Computed values

Calculations on Si–Ge bond cleavage in SiH$_2$(OH)-Ge(GeH$_3$)$_3$ (a cluster model of SiGe) by HF in aqueous solution (3 additional explicit H₂O, etchant at 1 mol L⁻¹, associative reaction path) with PBE0-D3(BJ)/SMD//B3LYP-D4 (remark: this method missed its lab check) yield a Gibbs energy change ΔG for forming the prereaction complex from the separated reactants at 25 °C of 17.4 kJ mol⁻¹, a relative Gibbs free energy of TS1 (Si-F bond forming and 2 H transfers, 25 °C, separated reactants set to zero) of 55.5 kJ mol⁻¹, a Gibbs free energy of the first intermediate (adduct) relative to the separated reactants at 25 °C of 55.3 kJ mol⁻¹, a free energy of intermediate 2, with the bond cleaved and a new group on the centre, relative to the isolated reactants at 25 °C of 35.9 kJ mol⁻¹, a Gibbs free energy of TS3 (H transfer) relative to the separated reactants at 25 °C of 40.3 kJ mol⁻¹ and a Gibbs free energy of the product complex relative to the separated reactants at 25 °C of -51.2 kJ mol⁻¹.

Calculations on the aqueous oxidation of the Si-H bond of Si(GeH3)(SiH3)2-H (a cluster model of SiGe) by H2O2 (3 further explicit waters, etchant at 1 mol/L, one-step oxidation) with ωB97M-V/SMD//B3LYP-D4 (remark: this method missed its lab check) yield a Gibbs energy change ΔG for forming the prereaction complex from the separated reactants at 25 °C of 30.6 kJ mol⁻¹ and a Gibbs free energy of the product complex relative to the separated reactants at 25 °C of -377.8 kJ mol⁻¹.

With ωB97M-V/SMD//B3LYP-D4, we obtain for hydrolytic Si–N scission by the acid H$_3$O⁺(aq) in a Si(OH)$_2$F-NHSiH$_3$ cluster representing silicon nitride (3 additional explicit H₂O, etchant at 1 mol L⁻¹, associative reaction path) (remark: this method missed its lab check) a Gibbs energy change ΔG for forming the prereaction complex from the separated reactants at 25 °C of 37.9 kJ mol⁻¹, a relative Gibbs energy of TS1 (Si-O formation, 25 °C, separated reactants taken as zero) of 46.8 kJ mol⁻¹, a Gibbs free energy of the first intermediate (adduct) relative to the separated reactants at 25 °C of 20.7 kJ mol⁻¹, a Gibbs free energy of the second transition state (H transfer) relative to the separated reactants at 25 °C of 21.6 kJ mol⁻¹, a G(INT2, adduct) − G(separated reactants) at 25 °C of 16.9 kJ mol⁻¹ and a TS3 free energy vs. free reactants (Si-N bond rupture, 25 °C) of 32.1 kJ mol⁻¹.

Calculations on the neutral aqueous hydrolysis of Si(OH)$_2$F-F at the Si–F bond (associative mechanism, in pure water, 3 extra water molecules treated explicitly) with PBE0-D3(BJ)/SMD//B3LYP-D4 (remark: this method missed its lab check) yield a Gibbs energy change ΔG for forming the prereaction complex from the separated reactants at 25 °C of 0.3 kJ mol⁻¹, a relative Gibbs energy of TS1 (Si-O formation, 25 °C, separated reactants taken as zero) of 28.4 kJ mol⁻¹, a Gibbs free energy of the first intermediate (adduct) relative to the separated reactants at 25 °C of 15.7 kJ mol⁻¹, a Gibbs free energy of the second transition state (H transfer) relative to the separated reactants at 25 °C of 24.5 kJ mol⁻¹, a G(INT2, adduct) − G(separated reactants) at 25 °C of 24.5 kJ mol⁻¹ and a G(TS3) − G(separated reactants) at 25 °C for Si–F bond breaking with 2 H transfers of 43.9 kJ mol⁻¹.

With ωB97M-V/SMD//B3LYP-D4, we obtain for H$_3$PO$_4$-assisted hydrolysis of the Si-Br bond of Si(SiH$_3$)$_3$-Br (cluster model of halogen-etched Si) in water (3 additional explicit H₂O, etchant at 1 mol L⁻¹, associative reaction path) (remark: this method missed its lab check) a Gibbs energy change ΔG for forming the prereaction complex from the separated reactants at 25 °C of 20.6 kJ mol⁻¹, a ΔG(separated reactants → intermediate adduct) at 25 °C of 23.4 kJ mol⁻¹, a free energy of the second transition state (Si–Br bond breaking and 2 hydrogen transfers) with respect to the isolated reactants at 25 °C of 27.7 kJ mol⁻¹ and a Gibbs free energy of the product complex relative to the separated reactants at 25 °C of 16.3 kJ mol⁻¹.

Calculations on the aqueous cleavage of the Ge-O bond of Ge(OH)3-OGe(OH)3 (a cluster model of GeO2) by acid hydrolysis with H3O⁺ (3 further explicit waters, etchant at 1 mol/L, associative path) with PBE0-D3(BJ)/SMD//B3LYP-D4 (remark: this method missed its lab check; probably too high, as the hydronium must stay beside the bond) yield a Gibbs energy change ΔG for forming the prereaction complex from the separated reactants at 25 °C of 20.4 kJ mol⁻¹, a Gibbs free energy of the first intermediate (adduct) relative to the separated reactants at 25 °C of 48.1 kJ mol⁻¹, a G(INT2, adduct) − G(separated reactants) at 25 °C of 51.2 kJ mol⁻¹, a Gibbs free energy of TS3 (H transfer) relative to the separated reactants at 25 °C of 51.9 kJ mol⁻¹, a ΔG(INT3, adduct) vs. separated reactants at 25 °C of 52.9 kJ mol⁻¹ and a ΔG‡ of TS4 (Ge–O bond scission) measured from the separated reactants at 25 °C of 51.3 kJ mol⁻¹.

Calculations on the oxidation of the Si-Si bond in the silicon cluster model Si(OH)$_3$-SiH$_3$ by aqueous H$_2$O$_2$/HF (microsolvated by 3 additional waters, 1 M etchant with its components preassociated, oxidation via a stepwise route) with ωB97M-V/SMD//B3LYP-D4 (remark: this method missed its lab check) yield a Gibbs energy change ΔG for forming the prereaction complex from the separated reactants at 25 °C of 16.2 kJ mol⁻¹, a ΔG‡(TS1) vs. separated reactants (Si–O formation + H transfer, 25 °C) of 69.0 kJ mol⁻¹, a ΔG(separated reactants → intermediate adduct) at 25 °C of 66.1 kJ mol⁻¹, a free energy of the second transition state (formation of the Si-O bond, cleavage of the Si-Si and O-O bonds and 2 hydrogen transfers) with respect to the isolated reactants at 25 °C of 98.6 kJ mol⁻¹ and a Gibbs free energy of the product complex relative to the separated reactants at 25 °C of -539.7 kJ mol⁻¹.

With PBE0-D3(BJ)/SMD//B3LYP-D4, we obtain for the aqueous cleavage of the Ga-P bond of Ga(OH)2(H2O)-PH2 (a cluster model of GaP) by OH⁻ (1 further explicit water, etchant at 1 mol/L, hydrolysis) (remark: this method missed its lab check; includes the metal's uptake of water; the metal may hold too few waters; with so few waters the separated reactants lie too high, so the etchant seems too reactive) a Gibbs energy change ΔG for forming the prereaction complex from the separated reactants at 25 °C of -76.7 kJ mol⁻¹, a Gibbs energy at 25 °C of transition state 1 (Ga–O formation with Ga–P scission) with respect to the infinitely separated reactants of 25.6 kJ mol⁻¹, a Gibbs energy of the intermediate relative to the separated reactants (with the bond broken and no new group other than water on the metal, 25 °C) of -1.6 kJ/mol and a Gibbs free energy of the product complex relative to the separated reactants at 25 °C of -79.0 kJ mol⁻¹.

With LC-ωPBE-D3(BJ)/SMD//B3LYP-D4, we obtain for cleavage of the Si–O bond in Si(CH$_3$)$_2$(OH)-OSi(OH)$_3$, a molecular model of low-k organosilicate glass, by the OH⁻ ion in water (3 additional explicit H₂O, etchant at 1 mol L⁻¹, associative reaction path) (remark: this method missed its lab check) a Gibbs energy change ΔG for forming the prereaction complex from the separated reactants at 25 °C of -19.0 kJ mol⁻¹, a relative Gibbs energy of TS1 (Si-O formation, 25 °C, separated reactants taken as zero) of 57.7 kJ mol⁻¹, a ΔG(separated reactants → intermediate adduct) at 25 °C of 49.1 kJ mol⁻¹, a ΔG‡(TS2) with respect to the separated reactants for Si–O bond scission at 25 °C of 64.0 kJ mol⁻¹ and a Gibbs free energy of the product complex relative to the separated reactants at 25 °C of 1.8 kJ mol⁻¹.

With r2SCAN-D4/SMD//B3LYP-D4, we obtain for the aqueous cleavage of the Si-O bond of Si(OSiH3)3-OSiH3 (a cluster model of SiO2) by acid hydrolysis with H3O⁺ (3 further explicit waters, etchant at 1 mol/L, associative path) (remark: this method missed its lab check; probably too high, as the hydronium must stay beside the bond) a Gibbs energy change ΔG for forming the prereaction complex from the separated reactants at 25 °C of 40.8 kJ mol⁻¹, a Gibbs free energy of the first intermediate (adduct) relative to the separated reactants at 25 °C of 95.5 kJ mol⁻¹, a Gibbs free energy of the second transition state (H transfer) relative to the separated reactants at 25 °C of 94.7 kJ mol⁻¹, a G(INT2, adduct) − G(separated reactants) at 25 °C of 89.2 kJ mol⁻¹, a TS3 free energy vs. free reactants (Si-O bond rupture, 25 °C) of 91.1 kJ mol⁻¹ and a Gibbs free energy of the product complex relative to the separated reactants at 25 °C of 52.6 kJ mol⁻¹.

Calculations on the aqueous oxidation of the Ge-H bond of Ge(GeH3)(OH)2-H (a cluster model of germanium) by H2O2 (3 further explicit waters, etchant at 1 mol/L, one-step oxidation) with r2SCAN-D4/SMD//B3LYP-D4 (remark: this method missed its lab check) yield a Gibbs energy change ΔG for forming the prereaction complex from the separated reactants at 25 °C of 10.7 kJ mol⁻¹, an activation free energy ΔG‡ with respect to the isolated reactants for Ge–H/O–O cleavage and Ge–O/H–O formation with 4 H transferred at 25 °C of 82.2 kJ mol⁻¹ and a Gibbs free energy of the product complex relative to the separated reactants at 25 °C of -365.5 kJ mol⁻¹.

With PBE0-D3(BJ)/SMD//B3LYP-D4, we obtain for the breaking of the Ti-O bond in a cluster model of TiO$_2$, Ti(OH)$_3$-OTi(OH)$_3$, on reaction with OH⁻ in the aqueous phase (3 additional explicit water molecules, 1 M etchant, hydrolysis) (remark: this method missed its lab check; includes the metal's uptake of water; the metal may hold too few waters; forms with a further bridge, which can be much lower, were left out) a Gibbs energy change ΔG for forming the prereaction complex from the separated reactants at 25 °C of -42.9 kJ mol⁻¹, a Gibbs free energy of activation for Ti–O bond cleavage at 25 °C relative to the separated reactants of -1.2 kJ mol⁻¹ and a Gibbs free energy of the product complex relative to the separated reactants at 25 °C of -21.2 kJ mol⁻¹.

Calculations on Si–Si bond cleavage in the silicon cluster model Si(SiH$_3$)$_2$(OH)-SiH$_3$ by aqueous HO$_2$⁻ with the O–O bond left intact (3 additional explicit H₂O, etchant at 1 mol L⁻¹, associative reaction path) with ωB97M-V/SMD//B3LYP-D4 (remark: this method missed its lab check) yield a Gibbs energy change ΔG for forming the prereaction complex from the separated reactants at 25 °C of -14.7 kJ mol⁻¹, a relative Gibbs energy of TS1 (Si-O formation, 25 °C, separated reactants taken as zero) of 17.1 kJ mol⁻¹, a Gibbs free energy of the first intermediate (adduct) relative to the separated reactants at 25 °C of 1.0 kJ mol⁻¹, a free energy of the Si–Si cleavage transition state TS2 at 25 °C relative to the reactants at infinite separation of 30.6 kJ mol⁻¹, a free energy of intermediate 2, with the bond cleaved and a new group on the centre, relative to the isolated reactants at 25 °C of 16.8 kJ mol⁻¹ and a Gibbs free energy of TS3 (H transfer) relative to the separated reactants at 25 °C of 18.4 kJ mol⁻¹.

With PBE0-D3(BJ)/SMD//B3LYP-D4, we obtain for the breaking of the V-O bond in a cluster model of V$_2$O$_5$, VO(OH)$_2$-OVO(OH)$_2$, on reaction with OH⁻ in the aqueous phase (3 additional explicit water molecules, 1 M etchant, hydrolysis) (remark: this method missed its lab check; includes the metal's uptake of water; the metal may hold too few waters; forms with a further bridge, which can be much lower, were left out) a Gibbs energy change ΔG for forming the prereaction complex from the separated reactants at 25 °C of -70.1 kJ mol⁻¹, a Gibbs free energy of activation for V–O bond cleavage at 25 °C relative to the separated reactants of -20.7 kJ mol⁻¹ and a Gibbs free energy of the product complex relative to the separated reactants at 25 °C of -45.5 kJ mol⁻¹.

Calculations on the aqueous cleavage of the B-O bond of [B(OH)2F-OSiH3]⁻ (a cluster model of borosilicate glass) by water (helped by H3PO4) (1 M etchant, +3 explicit H2O, dissociative route) with LC-ωPBE-D3(BJ)/SMD//B3LYP-D4 (remark: this method missed its lab check) yield a Gibbs energy change ΔG for forming the prereaction complex from the separated reactants at 25 °C of 1.9 kJ mol⁻¹, a Gibbs energy of the first transition state relative to the separated reactants (B-O breaks, 25 °C) of 32.0 kJ/mol, a G(intermediate) − G(separated reactants) at 25 °C (bond cleaved, no new bond in its place) of 1.1 kJ mol⁻¹, a Gibbs energy of the B–O bond-forming transition state (TS2) at 25 °C measured from the reactants at infinite separation of 34.1 kJ mol⁻¹ and a Gibbs free energy of the product complex relative to the separated reactants at 25 °C of 9.4 kJ mol⁻¹.

Calculations on Si–O bond cleavage in Si(OH)$_2$F-OSiH$_3$ (SiO$_2$ cluster model) by HF with H$_3$PO$_4$ in aqueous solution (associative reaction path, 1 M etchant as a preformed complex, 3 added explicit waters) with ωB97M-V/SMD//B3LYP-D4 (remark: this method missed its lab check) yield a Gibbs energy change ΔG for forming the prereaction complex from the separated reactants at 25 °C of 23.4 kJ mol⁻¹, a relative Gibbs energy of TS1 (Si-F formation, 25 °C, separated reactants taken as zero) of 45.8 kJ mol⁻¹, a Gibbs free energy of the first intermediate (adduct) relative to the separated reactants at 25 °C of 24.3 kJ mol⁻¹, a Gibbs free energy of the second transition state (H transfer) relative to the separated reactants at 25 °C of 40.4 kJ mol⁻¹, a G(INT2, adduct) − G(separated reactants) at 25 °C of 28.2 kJ mol⁻¹ and a Gibbs free energy of the product complex relative to the separated reactants at 25 °C of 30.2 kJ mol⁻¹.